## the reaction Ti(CH3)Cl3* → Ti(CH2)Cl3* + H* on Si-terminated C54-TiSi2(111) precovered with 17.6 Ti per nm², 1.36 nm² cell
r2SCAN+rVV10//rev-vdW-DF2 results
remark: the same calculation in rev-vdW-DF2 missed its lab check on clean surfaces' barriers; the program warned about an electronic state; the clean surface was searched harder than the layer; the clean surface's value is doubtful
energy of the transition state less that on the clean surface, both relative to the gas: -5.17 eV

## *CH3CH2I → *CH3CHI + *H on Rh(111) predosed with iodine to 5.0 atoms nm⁻², 1.01 nm² cell
optB88-vdW//rev-vdW-DF2 results
remark: the same calculation in rev-vdW-DF2 missed its lab check on clean surfaces' barriers; the clean surface's value is doubtful
energy of the transition state less that on the clean surface, both relative to the gas: 1.36 eV

## elementary step SiH4* → SiH3* + H* on N(CH3)2-covered Mo(110) with 2.7 preadsorbed N(CH3)2 per nm², 1.12 nm² cell
r2SCAN+rVV10//rev-vdW-DF2 results
remark: the same calculation in rev-vdW-DF2 missed its lab check on clean surfaces' barriers; the clean surface's value is doubtful
energy of the transition state less that on the clean surface, both relative to the gas: -0.08 eV

## the reaction Ru(dmpd)* → Ru* + dmpd* on Ru(10-15) precovered with 13.3 O per nm², 1.35 nm² cell, dmpd: 2,4-dimethylpentadienyl
optB88-vdW//rev-vdW-DF2 results
remark: the same calculation in rev-vdW-DF2 missed its lab check on clean surfaces' barriers; the surface itself rearranges; the layer rearranges into a higher form than its reference, and a lower one may exist; the search may have missed a lower arrangement of the layer; the clean surface was searched harder than the layer; only an estimate, as no saddle converged; it binds differently on the clean surface; the clean surface's value is doubtful
energy of the transition state less that on the clean surface, both relative to the gas: 4.42 eV

## MoBr4* dissociation into MoBr3* and Br* on Si-terminated Mo3Si(110) with 5.9 preadsorbed I atoms per nm², 1.35 nm² cell
rev-vdW-DF2 results
remark: this method missed its lab check on clean surfaces' barriers; the clean surface was searched harder than the layer; it binds differently on the clean surface
energy of the transition state less that on the clean surface, both relative to the gas: 3.56 eV

## the reaction SiH3CH3* → CH3* + SiH3* on Si-terminated tetragonal WSi2(112) precovered with 16.9 F per nm², 1.24 nm² cell
RPBE//rev-vdW-DF2 results
remark: the layer has a lower arrangement that the search missed; the barrier may be too high, as the path starts above the reactants' lowest state; the surface itself rearranges; counts from the reactant's rearranged layer; the top may be too high, as its layer is in a higher form than the reactant's; may include a further rebuilding of the surface; only an estimate, as no saddle converged; it binds differently on the clean surface
energy of the transition state less that on the clean surface, both relative to the gas: 5.39 eV